DFT results

r2SCAN + spin-orbit coupling gives MnNiRh4Ga2 (P4/mmm) a magnetocrystalline anisotropy K of -0.21 MJ/m³ and an E$_{MAE}$ of -0.070 meV per magnetic atom. r2SCAN + spin-orbit coupling predicts that tetragonal intermetallic FeRh$_9$Pt$_2$ (P4/mmm) has a magnetocrystalline anisotropy K of -0.55 MJ/m³ and an E$_{MAE}$ of -0.58 meV per magnetic atom. r2SCAN + spin-orbit coupling gives Sc6Co5Al (Immm) a magnetocrystalline anisotropy K of 0.016 MJ/m³ and an E$_{MAE}$ of 0.0040 meV per magnetic atom. r2SCAN + spin-orbit coupling predicts that VPdPtAu (P4mm) has a magnetocrystalline anisotropy K of 0.66 MJ/m³ and an E$_{MAE}$ of 0.25 meV per magnetic atom.